1. monoclinic Rb₃Ba₂US₆ (space group C2/m, #12): r²SCAN+rVV10 DOS-weighted average of E − E_VBM over occupied U 5f states -0.79 eV, number of 3p electrons per sulfur atom in filled states 5.0, DOS-weighted average of E − E_VBM over occupied S 3p states -1.56 eV
2. monoclinic Na₂Cu₂PuS₄ (space group C2/m, #12): r2SCAN DOS-weighted average of E − E_VBM over occupied S 3p states -3.19 eV
3. KTl2SbI6 (space group R3): r²SCAN+rVV10 DOS-weighted average of E − E_VBM over occupied Sb 5s states -7.99 eV, number of 5p electrons per antimony atom in filled states 2.4, number of 5p electrons per iodine atom in filled states 5.3, DOS-weighted average of E − E_VBM over occupied I 5p states -1.38 eV
4. trigonal ordered PbI₁.₇₅Br₀.₂₅ (space group P3m1, #156): r²SCAN+rVV10 DOS-weighted average of E − E_VBM over occupied Br 4p states -2.14 eV